{"compound": "CH2CHCHCHCHCHCC adsorbed on Cu(111)", "method": "rev-vdW-DF2", "net Bader charge on the adsorbate [e]": -0.71, "work function change on adsorption (one adsorbate per 0.9 nm²) [eV]": -0.89, "highest harmonic wavenumber of the adsorbate [cm-1]": 3121}
{"compound": "bare (111)-oriented aluminum surface", "system": "Cl atom (in Cl3Si; bonded to Si, and to Al of the surface) of reacted SiCl4 (split into Cl3Si (on Al) and Cl (on Al)), surface coverage 0.91 nm⁻²", "method": "r2SCAN on r2SCAN+rVV10 geometries", "remark": "other products may be lower", "Bader charge of Cl (ground state) [e]": -0.80, "Bader charge of Cl (with the core hole, counting its charge) [e]": -0.13, "adsorbate's gain of Bader electrons with the core hole (which overstates the charge transfer)": 0.45}
{"compound": "the gas-phase dissociation SeO2Cl2⁺ → SeO2Cl⁺ (rearranged) + Cl", "method": "ωB97M-V//ωB97X-D3(BJ)", "remark": "not checked against measurements", "dissociation energy at 0 K [eV]": 0.13}
{"compound": "amorphous indium gallium zinc oxide (In:Ga:Zn = 4:1:1 in atomic ratio) with interstitial hydrogen", "system": "174-atom cell, configuration 1", "method": "r2SCAN", "remark": "a learned potential made the glass; the activation energy is too high, to judge by measurements", "long-range migration barrier from the deepest site (charge +1) [eV]": 1.55}
{"compound": "clean C54 TiSi2(001) surface", "system": "surface Ti atom (bonded to 6 Si, and to O and N of the adsorbate; 0.1 Å above the adsorbate-free surface's top heavy atom) beside intact adsorbed NO, surface coverage 0.64 nm⁻²", "method": "r2SCAN on r2SCAN+rVV10 geometries", "remark": "the thin slab distorts; the surface is metastable, as it has a lower form; at best metastable, as a reacted form is lower", "Bader charge of Ti (ground state) [e]": 1.46, "Bader charge of Ti (with the core hole, counting its charge) [e]": 1.05}
{"compound": "surface reaction RuO(CH2CHCHCH2)_ads → RuO_ads + CH2CHCHCH2_ads over Ru(10-11)", "method": "harmonic transition-state theory on rev-vdW-DF2", "remark": "this method missed its lab check on barriers", "log10 of the forward rate constant in s⁻¹ (200 °C)": 4.4, "log10 of the forward rate constant in s⁻¹ (300 °C)": 5.9, "log10 of the forward rate constant in s⁻¹ (400 °C)": 6.9, "log10 of the backward rate constant in s⁻¹ (300 °C, per site at unit coverages)": 4.8}
{"compound": "amorphous indium gallium oxide with an atomic In:Ga ratio of 1:1", "system": "Ga atom (bonded to 4 O; to 5 O without the defect; 2.48 Å from the defect) at an O vacancy holding one H (charge +1; as H on metal; the missing O was bonded to 1 In and 3 Ga; nearest metals Ga at 1.8 Å, In at 2.0 Å, Ga at 2.5 Å, Ga at 2.7 Å and Ga at 3.0 Å)", "method": "r2SCAN", "remark": "not checked against measurements; a learned potential made the glass; without the cell's charged background, about 0.2 eV higher per unit of positive charge; with the core hole its sign may differ", "initial-state Ga 1s binding-energy shift (relative to its element's mean in the defect-free film) [eV]": 0.24, "initial-state Ga 1s binding-energy shift (relative to the same atom without the defect) [eV]": 0.13}
{"compound": "the reaction PtF6* + SiI3* → PtF5* + SiFI3* on Si-terminated PtSi(011) (axes b < a < c)", "method": "r2SCAN+rVV10//rev-vdW-DF2", "remark": "the same calculation in rev-vdW-DF2 missed its lab check; a pose with a barely broken bond is lower; no saddle, as the path falls straight to the products; further bonds break past the saddle; the top lies below the separated reactants or products", "energy of the proposed path's top above the separately adsorbed reactants [eV]": -0.27}
{"compound": "gas-phase reaction InMe(OMe)2 → In(OMe)2 + Me", "method": "r2SCAN-D4//PBE0-D3(BJ)", "remark": "not checked against measurements", "bond dissociation enthalpy at 298 K [kJ/mol]": 222.3}
{"compound": "the gas-phase dissociative electron attachment e⁻ + CuCl(OH2) → CuCl⁻ + H2O", "method": "CCSD(T)//ωB97X-D3(BJ)", "remark": "not checked against measurements", "thermochemical threshold energy at 0 K [eV]": -0.04}
{"compound": "gas-phase ion-pair formation e⁻ + GaMe2(dmp) → GaMe(dmp)⁺ + CH3⁻ + e⁻", "system": "dmp: 3-dimethylaminopropyl", "method": "PBE0-D3(BJ)//ωB97X-D3(BJ)", "remark": "not checked against measurements", "thermochemical threshold energy at 0 K [eV]": 7.97}
{"compound": "clean TiN(100) surface", "system": "reaction [C4H9O3P]H* + RuCp2 → [C4H9O3P]Ru(C5H5)* + CpH (RuCp2 = bis(cyclopentadienyl)ruthenium) at a full inhibitor layer of butylphosphonic acid (bound by BuPO3H2 → PC4H10O3* + ½ H2; 5.6 per nm²), supercell area of 1.78 nm²", "method": "optB88-vdW//r2SCAN+rVV10", "remark": "not checked against measurements; from a constrained structure, not a true saddle", "transition-state energy (relative to the separated reactants) [eV]": 8.55}
{"compound": "S adatom on freestanding monolayer 2H-MoS2 under 2% biaxial tensile strain", "method": "r2SCAN+rVV10", "most stable charge with Fermi level in mid gap [e]": 0.00}
{"compound": "a-InGaZnO4 obtained at a quenching rate of 3 K ps⁻¹", "system": "In atom (neighbours O at 2.14, 2.15, 2.18, 2.22, 2.31 and 2.52 Å; nearest metal Zn at 3.03 Å; 2.76 Å from the defect) at interstitial H (charge 0; as H on metal; nearest metals In at 2.0 Å, Ga at 2.1 Å, Ga at 2.7 Å, Ga at 2.7 Å and In at 2.8 Å)", "method": "LAK on r2SCAN geometries", "remark": "a learned potential made the glass; the structure isn't a minimum in HSE06; the isotropic part lacks core polarization; this form is never the stable one in HSE06", "isotropic ¹¹⁵In hyperfine coupling [MHz]": -39.9, "principal ¹¹⁵In hyperfine value (smallest in size) [MHz]": -39.0, "principal ¹¹⁵In hyperfine value (middle in size) [MHz]": -39.7, "principal ¹¹⁵In hyperfine value (largest in size) [MHz]": -41.2}
{"compound": "gas-phase ion-pair formation e⁻ + HfCl(NMe2) → HfCl⁺ + NMe2⁻ + e⁻", "method": "CCSD(T)//ωB97X-D3(BJ)", "remark": "not checked against measurements; the spin-orbit correction may lower a closed shell slightly too much", "thermochemical threshold energy at 0 K [eV]": 10.74}
{"compound": "[TeOF3(OH)2]⁻ in aqueous solution", "system": "octahedral, S = 0", "method": "B3LYP-D4/C-PCM with no outer waters", "O-H bond length of the most positive H [Å]": 0.975, "zero-point energy [kJ/mol]": 93.0, "coordination number of Te": 6}
{"compound": "the gas-phase dissociation CF3CF=CH2 → CF3CFCH + H", "system": "parent molecule: 2,3,3,3-tetrafluoropropene", "method": "B2GP-PLYP-D3(BJ)//ωB97X-D3(BJ)", "remark": "not checked against measurements", "bond dissociation energy at 0 K [eV]": 4.89}
{"compound": "fully strained (unrelaxed in-plane) epitaxial Pd layer on W(100)", "method": "r2SCAN+rVV10", "biaxial misfit strain (positive if stretched) (against its own fcc (100)) [%]": 14.9, "biaxial misfit strain (positive if stretched) (against bcc (100) at the same volume per atom) [%]": 2.4}
{"compound": "amorphous indium zinc oxide with an atomic In:Zn ratio of 2:1", "system": "O atom (bonded to 3 In and 1 Zn; 3.00 Å from the defect) at interstitial H (charge +1; as a hydroxyl; nearest metals Zn at 2.3 Å, In at 2.6 Å, In at 2.6 Å, Zn at 2.6 Å and In at 2.9 Å)", "method": "HSE06 on r2SCAN geometries", "remark": "such values missed their lab check; a learned potential made the glass", "quadrupole coupling C_Q of ¹⁷O [MHz]": -2.87}
{"compound": "bulk InAs (F-43m) in which 3.7% of the arsenic sites are occupied by silicon (impurity density 6.6×10²⁰ cm⁻³)", "system": "periodically repeated neutral impurity, at the pure host's r2SCAN+rVV10 lattice constants, SOC not included", "method": "HSE06 on r2SCAN geometries", "remark": "not checked against measurements", "Fermi level below the valence band edge (undoped host with as many holes in jellium) [eV]": 0.218}
{"compound": "monoclinic hafnium(IV) oxide", "system": "Hf-site Ru (RuHf), μ_tot(q = 0) = 2 μB, μ_tot(q = -1) = 1 μB", "method": "HISS", "remark": "such values missed their lab check", "emission width at 0 K (electron capture at charge 0) [eV]": 0.56}
{"compound": "α-cristobalite SiO2(101) with 4.9 single silanols per nm²", "system": "surface O atom (bonded to Si, and to Hf of the adsorbate; 0.3 Å below the adsorbate-free surface's top heavy atom) beside the adsorbed product of the step O-Hf(C5H5)(NMe2)2* + MeOH → O-Hf(C5H5)(NMe2)(OMe)* + HNMe2 (earlier: HfCp(NMe2)3 binds at O-H and loses NMe2 as HNMe2), coverage 0.61 per nm²", "method": "PBEsol ΔSCF on r2SCAN+rVV10 geometries", "remark": "its lab check passed, but had no case like this; the product may have lower forms", "core-level O 1s binding energy (from the vacuum level of the adsorbate-free surface, calibrated to one measured line) [eV]": 536.59, "core-level O 1s binding-energy shift (relative to the substrate's own line) [eV]": -1.36}
{"compound": "gaseous La2(C4H14NSi2)6 in the saturated vapor over solid La2(C4H14NSi2)6 (C4H14NSi2 has SMILES C[SiH](C)[N-][SiH](C)C)", "system": "molecular crystal, space group P-1, Z = 2 in the primitive cell", "method": "rev-vdW-DF2", "remark": "this method missed its lab check on differences between like compounds; melting and decomposition are ignored; this method overstates metal-organics' vapor pressures, on average over tenfold; this functional's sublimation energies depend on the pseudopotentials", "mole fraction (at the temperature where the vapor pressure is 1 Torr)": 3.1e-06}
{"compound": "SiGe", "space_group": "F-43m", "system": "recoil event initiated on the silicon sublattice, PKA bonded to 4 Ge, 144-atom supercell, T = 0 K, recoil about 3° off [100] and 53° from the direction to a bonded neighbor, impact parameter 1.8 Å with the Ge atom 4.2 Å ahead, single trajectory at a PKA energy of 18.8 eV", "method": "r2SCAN molecular dynamics", "potential energy over the perfect crystal's (at 36.44 fs) [eV]": 10.08, "potential energy over the perfect crystal's (at 55.5 fs) [eV]": 11.61, "potential energy over the perfect crystal's (at 82.8 fs) [eV]": 12.83, "potential energy over the perfect crystal's (at 122.29 fs) [eV]": 15.38, "potential energy over the perfect crystal's (at 187.2 fs) [eV]": 13.87, "potential energy over the perfect crystal's (at 277.9 fs) [eV]": 13.71}
{"compound": "cation-deficient wurtzite Zn0.67Mg0.33O with 4.17% of cation sites vacant to compensate Y on 8.33% of cation sites", "system": "cell and ions relaxed to zero stress, single Zn26Mg16Y4O48 SQS cell", "method": "r2SCAN", "remark": "not checked against measurements", "lattice constant a [Å]": 3.274, "lattice constant c [Å]": 5.185}
{"compound": "P21/c Hf0.5Zr0.5O2 with 6.25% of the cations replaced by Ga, charge-balanced by O vacancies at 1.56% site concentration", "system": "film constrained in plane to the (111) net of the polar phase, biaxially strained by -1%, own lowest-energy orientation, alloy modeled by one Hf15Zr15Ga2O63 SQS", "method": "r2SCAN+rVV10", "remark": "the monoclinic phase is strongly distorted", "mean Born effective charge of Ga [e]": 3.35, "mean Born effective charge of Hf [e]": 5.18, "mean Born effective charge of Zr [e]": 5.28, "mean Born effective charge of O [e]": -2.59}
{"compound": "perovskite cell of 4 SrTiO3 units with co-substitution of 1 Sr by La and 1 Ti by Al", "system": "(110) epilayer commensurately strained on SrRuO3, most stable atomic arrangement identified, sp. gr. P1", "method": "DD-PBE0 on r2SCAN+rVV10 geometries", "remark": "not checked against measurements; for one orientation of the dopants; its symmetry isn't settled", "calculated band gap [eV]": 3.5}
{"compound": "the gas-phase dissociative electron attachment e⁻ + SF5Cl → SF5 + Cl⁻", "method": "B2GP-PLYP-D3(BJ)//ωB97X-D3(BJ)", "remark": "not checked against measurements", "thermochemical threshold energy at 0 K [eV]": -1.17}
{"compound": "a-InGaZnO (In:Ga:Zn = 2:1:1)", "system": "O atom (bonded to 2 In, 1 Ga and 1 Zn; 2.87 Å from the defect) at an O vacancy (charge +2; the missing O was bonded to 2 In and 2 Zn; nearest metals Zn at 2.2 Å, Zn at 2.4 Å, In at 2.5 Å, In at 2.7 Å and Ga at 2.9 Å)", "method": "HSE06 on r2SCAN geometries", "remark": "such values missed their lab check; a learned potential made the glass; includes a lasting rearrangement of the glass", "quadrupole coupling C_Q of ¹⁷O [MHz]": 2.49}
{"compound": "a-InGaZnO (In:Ga:Zn = 3:1:2)", "system": "O atom (bonded to 1 Ga and 3 Zn; 2.84 Å from the defect) at an O vacancy (charge 0; the missing O was bonded to 2 In, 1 Ga and 1 Zn; nearest metals Ga at 1.5 Å, In at 1.9 Å, Zn at 2.0 Å, In at 2.6 Å and Ga at 3.0 Å)", "method": "HSE06 on r2SCAN geometries", "remark": "such values missed their lab check; a learned potential made the glass", "quadrupole coupling C_Q of ¹⁷O [MHz]": -3.32}
{"compound": "Si(OH)3–OSi(OH)3 + H3O⁺(aq) (Si–O acid hydrolysis, SiO2 cluster model)", "system": "3 additional explicit H₂O, etchant at 1 mol L⁻¹, associative reaction path", "method": "ωB97M-V/SMD//B3LYP-D4", "remark": "this method missed its lab check; the change with temperature is unreliable; probably too high, as the hydronium must stay beside the bond", "Gibbs energy barrier at 80 °C (largest rise from the reactants or any minimum reached first) [kJ/mol]": 98.3, "log10 of the Eyring rate per bond in s⁻¹ (80 °C, 1 mol/L of etchant)": -1.7, "Gibbs energy barrier at 160 °C (largest rise from the reactants or any minimum reached first) [kJ/mol]": 114.9, "log10 of the Eyring rate per bond in s⁻¹ (160 °C, 1 mol/L of etchant)": -0.9}
{"compound": "near-interfacial H_i defect in an a-HfO2/a-In3GaZn2O8 stack", "system": "3.0 Å from interface 1 in a-In3GaZn2O8, bonded to 1 O for q = +1 and to 1 Hf + 1 Zn for q = -1", "method": "r2SCAN", "remark": "one site in one model; its depth differs with its charge; the same calculation in HSE06 missed its lab check", "effective correlation energy U (charge 0) [eV]": -3.87}